When a lithium dopant on an aluminum site in 211 MAX phase V2AlC (1 in 8) is calculated with PBEsol+DMFT, the maximum PM-phase persistent d-shell moment is 0.160 μB and the largest instantaneous d-shell magnetic moment is 1.792 μB.

When an aluminum dopant on a cobalt site in Co2 Ir1 Ni1 in P4/mmm, No. 123 (1 in 16) is calculated with PBEsol+DMFT, the maximum PM-phase persistent d-shell moment is 0.945 μB and the largest instantaneous d-shell magnetic moment is 1.686 μB.

We ran PBEsol+DMFT on a (100) slab of Ga3 Mn2 Ti1 in Cmmm, No. 65 (7.6 Å film) and found that its maximum PM-phase persistent d-shell moment is 3.162 μB and its largest instantaneous d-shell magnetic moment is 3.397 μB.

When the (100) surface of Y2RuF2 in I4/mmm (5.2 Å film) is calculated with PBEsol+DMFT, the maximum PM-phase persistent d-shell moment is 0.284 μB, the largest instantaneous d-shell magnetic moment is 1.418 μB and the mass enhancement m*/m is 1.255.

We ran PBEsol+DMFT on Mo1 N2 Nb1 in P63/mmc, No. 194 and found that its maximum PM-phase persistent d-shell moment is 0.096 μB and its largest instantaneous d-shell magnetic moment is 1.653 μB.

When Co1 Fe1 Mn1 Ni1 in I-4m2, No. 119 is calculated with PBEsol+DMFT, the maximum PM-phase persistent d-shell moment is 1.956 μB and the largest instantaneous d-shell magnetic moment is 2.702 μB.

We ran PBEsol+DMFT on Al1 Mn2 Mo1 in P4/mmm, No. 123 and found that its maximum PM-phase persistent d-shell moment is 0.537 μB, its largest instantaneous d-shell magnetic moment is 2.005 μB and its mass enhancement m*/m is 1.598.

We ran PBEsol+DMFT on O5 P1 Pd1 Sr1 in C2/c, No. 15 and found that its maximum PM-phase persistent d-shell moment is 0.938 μB and its largest instantaneous d-shell magnetic moment is 1.268 μB.